Simulation summary

- NbN on thirteen monolayers of aluminum nitride on GaN strained by +0%, with indium in atomic plane 2 of the channel: GGA-PBEsol (remark: planes in order from the GaN) sheet carrier density ns 37.5 10¹²/cm², average barrier height 1.57 eV, minimum rumpling of a nitride plane 0.55 angstrom, two-dimensional electron gas (2DEG) depth 3.49 angstrom, energy difference between subbands 0.877 eV
- −2%-strained AlN/GaN heterojunction with a 14 ML barrier, a top contact of TiC and In incorporated in channel plane 2: LDA (remark: planes in order from the GaN) sheet carrier density ns 21.4 10¹²/cm², average barrier height 2.44 eV, minimum rumpling of a nitride plane 0.58 angstrom, two-dimensional electron gas (2DEG) depth 3.47 angstrom, energy difference between subbands 1.06 eV